{"formula": "hydroxylated (101) face of α-cristobalite SiO2 with 4.9 OH nm⁻² present as single silanols", "case": "band of the Si-O stretch of OH bonded to Si (mixed with the motion of the slab's own bonds; one mode per cell) at the reacting site after the step O-HfBr3* + H2S → O-HfBr2(SH)* + HBr (earlier: HfBr4 binds at O-H and loses Br as HBr), in-plane cell area of 1.6 nm²", "xc": "rev-vdW-DF2", "remark": "the product may have lower forms", "mean length of the stretching bonds [Å]": 1.628}
{"formula": "Nb(110) (clean surface)", "case": "ordered monolayer of the thiol C4H10S (R-SH → RS* + ½ H2, R = butyl), 3.72 molecules/nm², 2 per cell", "xc": "rev-vdW-DF2", "number of gauche bonds in the tails [per cell]": 0, "mean number of bonds to the surface [per molecule]": 4, "mean bond length from the molecule's S to the surface's Nb [Å]": 2.60}
{"formula": "Si-I", "case": "Cu_{i}-Sn_{Si}, charge 0, spin 1/2, about C2v symmetry, nucleus: Sn with 4 Si at 2.53 to 2.59 Å and 1 Cu at 2.77 Å, part of the defect, 2.77 Å from the atom with the most spin", "xc": "HSE", "remark": "probably depends on the cell's size", "net spin on the atom (in its Voronoi cell) [electrons]": 0.007, "net s spin on the atom (in its PAW sphere) [electrons]": 0.005, "net p spin on the atom (in its PAW sphere) [electrons]": -0.001, "net d spin on the atom (in its PAW sphere) [electrons]": 0.003}
{"formula": "ZrHfO4", "sg": "Pc", "case": "Al_{Zr}-Al_{Zr}, polar orthorhombic phase, Hf and Zr in alternate (001) planes, charge -1, spin 1/2, about C1 symmetry, nucleus: Hf with 7 O at 2.03 to 2.32 Å, 2.21 Å from the atom with the most spin", "xc": "r²SCAN on HSE06 geometries", "remark": "this charge is never the stable one", "net spin on the atom (in its Voronoi cell) [electrons]": -0.007}
{"formula": "hexagonal GeO2", "case": "Si_{Ge}-Al_{Ge}, charge +1, spin 1, about C1 symmetry, nucleus: O with 1 Si at 1.70 Å and 1 Al at 1.82 Å, 2.87 Å from the atom with the most spin", "xc": "HSE", "isotropic ¹⁷O hyperfine coupling a [MHz]": -23.5, "axial ¹⁷O hyperfine coupling b (A∥ = a + 2b) [MHz]": -58.5, "quadrupole coupling eQVzz/h of ¹⁷O [MHz]": -12.4, "field-gradient asymmetry η": 0.64, "net spin on the atom (in its Voronoi cell) [electrons]": 0.766, "net s spin on the atom (in its PAW sphere) [electrons]": 0.011}
{"formula": "the reaction SiH3N(CH3)2* → N(CH3)2* + SiH3* on Si-terminated TaSi2(10-12) precovered with 3.9 N(CH3)2 per nm²", "case": "1.53 nm² cell", "xc": "harmonic transition-state theory on r²SCAN+rVV10//rev-vdW-DF2", "remark": "the same calculation in rev-vdW-DF2 missed its lab check on clean surfaces' barriers; the barrier may be far too high, as the path may not begin at the reactant's lowest pose; the layer rearranges into a higher form than its reference, and a lower one may exist; a lower path, on which other bonds change too, may exist; may be too fast, as any rise to the separated fragments isn't counted", "log10 of the reaction probability per collision from the gas (300 °C, if the layer doesn't block it)": -12.7}
{"formula": "the reaction Rh(CH2CHCH2)(CO)2* → Rh(CH2CHCH2)(CO)* + CO* on Si-terminated MnP-type RhSi(011) (axes b < a < c) precovered with 3.8 N(CH3)2 per nm²", "case": "1.58 nm² cell", "xc": "r²SCAN+rVV10//rev-vdW-DF2", "remark": "the same calculation in rev-vdW-DF2 missed its lab check on clean surfaces' barriers", "activation barrier from the adsorbed reactant [eV]": 1.00, "energy of the transition state relative to the gas-phase reactant [eV]": -1.61}
{"formula": "Zn substituting for Cu at the Σ5 (310)[001] symmetric tilt grain boundary in fcc Cu", "case": "one Zn atom per 0.20 nm² of boundary, pulled along its normal at 0 K with the lateral lattice held, 40-site bicrystal 3.6 Å across at its narrowest with boundaries 12 Å apart", "xc": "r²SCAN", "remark": "not checked against measurements; usually a few % past an instability", "ideal tensile strength (the highest normal stress) [GPa]": 16.7}
{"formula": "adsorbate-free Mo (110) facet", "case": "B atom (in B2H5; bonded to 4 H and B) of the adsorbed product of the step B2H6 → H* + B2H5* (B2H6 dissociates at its B-H bond), at a coverage of 0.89/nm²", "xc": "r²SCAN+rVV10", "remark": "the product may have lower forms", "shortest bond length B-H [Å]": 1.19, "longest bond length B-H [Å]": 1.32, "bond length B-B [Å]": 1.78, "height above the adsorbate-free surface's top heavy atom [Å]": 3.4}
{"formula": "Si2CN4", "sg": "Aea2", "case": "interstitial Ti", "xc": "HSE", "remark": "a lower state may be missing; this method missed its lab check", "highest stable charge [e]": 3}
{"formula": "SrF2", "sg": "Fm-3m", "case": "cleavage on the (111) plane, fluorite structure", "xc": "r²SCAN", "remark": "this method missed its lab check; leaves out plastic flow and lattice trapping", "Griffith mode-I fracture toughness [MPa m^0.5]": 0.296}
{"formula": "beta-Ga2O3", "sg": "C2/m", "case": "C on O's site next to Ca on Ga's site, charge 0, spin 1/2, on the O site with 3 Ga at a mean 1.91 Å and the Ga site with 6 O at a mean 2.00 Å, about C1 symmetry, nucleus: O with 3 Ga at 1.83 to 1.99 Å, 2.71 Å from the atom with the most spin", "xc": "r²SCAN on HSE06 geometries", "quadrupole coupling eQVzz/h of ¹⁷O [MHz]": 4.60, "net spin on the atom (in its Voronoi cell) [electrons]": 0.031}
{"formula": "Ge-doped wurtzite Zn0.67Mg0.33O with Ge on 4.17% of cation sites and charge-compensating vacancies on 4.17% of cation sites", "case": "unstressed single-domain crystal, disorder represented by a single Zn28Mg16Ge2O48 quasirandom cell", "xc": "r²SCAN+rVV10", "remark": "not checked against measurements", "piezoelectric constant e33 [C/m²]": 1.59, "piezoelectric constant e31 [C/m²]": -0.56, "piezoelectric constant e15 [C/m²]": -0.43, "piezoelectric constant e31,f of a clamped film [C/m²]": -1.51}
{"formula": "1T-HfS2", "sg": "P-3m1", "case": "interstitial Ru, in the growth that favours it most, with chemical potentials relative to the elements of 0 eV for Ru", "xc": "r²SCAN+rVV10 with HSE06 band edges", "remark": "a lower state may be missing; not checked against measurements", "formation energy with Fermi level at valence band top (charge +2) [eV]": -1.63, "formation energy with Fermi level at valence band top (charge +1) [eV]": -0.15, "formation energy with Fermi level at valence band top (charge 0) [eV]": 1.41, "formation energy with Fermi level at valence band top (charge -1) [eV]": 2.98, "formation energy with Fermi level at valence band top (charge -2) [eV]": 4.69, "formation energy with Fermi level in mid gap [eV]": 0.23}
{"formula": "the reaction MoNF5* + H* → MoNF4* + HF* on Mo/N-terminated β-Mo2N(001)", "xc": "rev-vdW-DF2", "remark": "this method puts whole depositions too far uphill", "reaction energy (each species adsorbed separately) [eV]": 0.01}
{"formula": "oxygen vacancy with incorporated hydrogen near the interface between amorphous La2O3 and the amorphous SiO2 beneath it", "case": "within non-crystalline La2O3, 0.5 Å from interface no. 1", "xc": "r²SCAN", "remark": "one site in one model; a metastable level in HSE06; includes a wider rearrangement of the stack; the same calculation in HSE06 missed its lab check", "transition level above valence band of amorphous La2O3 (0/-1) [eV]": 2.46}
{"formula": "C2H4 adsorbed on bare TiN(111), ending in Ti", "case": "coverage 1.08 per nm², reacted: split into C2H2 (on Ti) and 2 × H (on Ti), 2 C-H bonds opened", "xc": "r²SCAN+rVV10", "remark": "this method missed its lab check; the slab's magnetism is unchecked; the slab's magnetism is probably much exaggerated; other products may be lower", "reactive adsorption energy from the gas (negative if exothermic) [eV]": -5.09}
{"formula": "the reaction CH3CH(CH3)NCCH3* → CH3CH(CH3)NCCH2* + H* on Ni/Si-terminated NiSi(010) (axes b < a < c)", "xc": "RPBE//rev-vdW-DF2", "activation barrier from the adsorbed reactant [eV]": 1.11}
{"formula": "Si on Ga's site with added H near the interface of Si3N4 on the polar faces of Al0.25Ga0.75N", "case": "3.2 Å into the Al0.25Ga0.75N from interface 1, the metal face, (0001), of Al0.25Ga0.75N against Si3N4", "xc": "HISS", "remark": "one site in one model; the passivant doesn't stay bonded at the defect; its depth differs with its charge; not checked against measurements", "binding energy (positive if bound) relative to a free H atom (charge +1 before and after) [eV]": 0.78}
{"formula": "MFM capacitor at V = 0 (film: Pca21 ZrO2 (001), both electrodes: TiN (111) with Ti termination)", "case": "8 cation planes thick, rock-salt TiN strained to fit the film, abrupt single-domain model, polarization counted from cubic fluorite, with 1/2 O removed and 1/2 F added for each outermost cation at its top interface, polarized toward the top interface", "xc": "r²SCAN+rVV10", "remark": "not checked against measurements", "out-of-plane polarization in the film's middle as a share of the bulk's [%]": 94}
{"formula": "amorphous SiO2 with one OH group to six Si (modelled as Si36O75H6)", "case": "one CO2 molecule, at one cell's bottleneck, in a ring of 11 Si and 11 O atoms, centred 1.91 Å from the nearest atom of the undisturbed glass, closest contact O to H 2.18 Å, at the transition state", "xc": "r²SCAN+rVV10", "remark": "the glass is a bond-switching model", "harmonic wavenumber of the guest with the glass held still (highest mode) [cm-1]": 2440, "harmonic wavenumber of the guest with the glass held still (2nd highest mode) [cm-1]": 1370, "harmonic wavenumber of the guest with the glass held still (3rd highest mode) [cm-1]": 620, "harmonic wavenumber of the guest with the glass held still (4th highest mode) [cm-1]": 580, "harmonic wavenumber of the guest with the glass held still (5th highest mode) [cm-1]": 290, "harmonic wavenumber of the guest with the glass held still (6th highest mode) [cm-1]": 250}
{"formula": "dissociation of adsorbed HCHO into adsorbed HCO and H on CH2CHCH2-precovered Ru(0001) (2.9 CH2CHCH2 per nm²)", "case": "in-plane cell area 1.02 nm²", "xc": "RPBE//rev-vdW-DF2", "remark": "any barrier to entering the layer is left out", "energy of the transition state relative to the gas-phase reactant [eV]": -0.23}
{"formula": "reaction Zr(CH3O)* → Zr* + CH3O* on Al-terminated D023-ZrAl3(110)", "xc": "r²SCAN+rVV10//rev-vdW-DF2", "remark": "the same calculation in rev-vdW-DF2 missed its lab check", "activation barrier from the adsorbed reactant [eV]": 1.48}
{"formula": "oxidative addition RhCl(CO)(g) + HF(g) → RhHClF(CO)(g)", "xc": "ωB97M-V//ωB97X-D3(BJ)", "remark": "this method missed its lab check on activation energies", "activation enthalpy at 298 K (from separated reactants, singlet path) [kJ/mol]": 59.0}
{"formula": "Mo3Si", "sg": "Pm-3n", "case": "V on Mo's site", "xc": "RPBE on r²SCAN geometries", "remark": "not checked against measurements", "solution energy (against bulk V and bulk Mo) [eV]": -0.51}
{"formula": "substrate-free ultrathin film of anatase-type TiO2 (parent space group I41/amd, (101) orientation, 6 cation layers)", "case": "2×1 cell, bare, 1 Y_Ti + 1 H_i per 39 Å² cell, dopants in the outermost cation layer", "xc": "r²SCAN on r²SCAN+rVV10 geometries", "remark": "the same calculation in r2SCAN+rVV10 missed its lab check", "segregation energy from the film's middle (negative if favorable) [eV per Y]": -0.712}
{"formula": "4H-SiC", "case": "Be_{C}, 4H polytype, charge +4, on the C site with 4 Si at 1.89 Å, atom: Be with 3 C at 1.83 Å and 6 Si at 2.31 to 2.39 Å, part of the defect", "xc": "HSE06 ΔSCF on r²SCAN geometries", "remark": "such values missed their lab check, which had only other elements", "core-level Be 1s binding-energy shift (relative to Be on Si's site at charge -2) [eV]": 5.06}
{"formula": "Sb_2/β-Si3N4(0001) (bare surface)", "case": "unreacted with the surface", "xc": "r²SCAN+rVV10", "remark": "this method missed its lab check; the surface is metastable, as it has a lower form", "energy of the heaped or upright form less the flat-lying form [eV]": 3.24}
{"formula": "perovskite BaZrO3 with 1 Na for Ba and 1 F for O in 8 formula units", "case": "lowest arrangement found, stress-free, space group Amm2, pseudocubic axes a ≤ b ≤ c", "xc": "PBEsol on r²SCAN+rVV10 geometries", "remark": "not checked against measurements", "mean Born effective charge of F along a [e]": -1.26, "mean Born effective charge of F along b [e]": -1.26, "mean Born effective charge of F along c [e]": -2.57}
{"formula": "TiCpCl3 adsorbed on Si-terminated C54-TiSi2(111) precovered with 3.7 N(CH3)2 per nm²", "case": "in-plane cell area 1.36 nm²", "xc": "RPBE//rev-vdW-DF2", "remark": "the same calculation in rev-vdW-DF2 missed its lab check on clean surfaces", "adsorption energy (negative if bound) [eV]": 0.15, "change in adsorption energy from the clean surface (positive if weaker) [eV]": -0.21}
{"formula": "amorphous In-Ga-Zn-O (In:Ga:Zn = 5:1:6)", "case": "O atom (bonded to 3 In and 1 Zn; 3.66 Å from the defect) at an O vacancy (charge 0; the missing O was bonded to 1 In, 1 Ga and 2 Zn; nearest metals Ga at 1.4 Å, Zn at 1.6 Å, Zn at 1.7 Å, In at 2.7 Å and Zn at 3.3 Å)", "xc": "LAK on r²SCAN geometries", "remark": "such values missed their lab check; a learned potential made the glass", "quadrupole coupling C_Q of ¹⁷O [MHz]": -1.66}
{"formula": "monoclinic ZrO2", "sg": "P21/c", "case": "N on O's site next to N on O's site, in its lowest form at each charge", "xc": "r²SCAN", "remark": "not checked against measurements", "relaxation volume (charge +4, Fermi level at the valence band top) [Å³]": 6.5, "relaxation volume (charge +4, Fermi level at the conduction band bottom) [Å³]": 7.0, "slope of the formation energy with tensile biaxial strain in the (001) plane (charge +4, Fermi level at the valence band top) [meV/%]": -64, "slope of the formation energy with tensile strain under uniaxial stress along [100] (charge +4, Fermi level at the valence band top) [meV/%]": 69}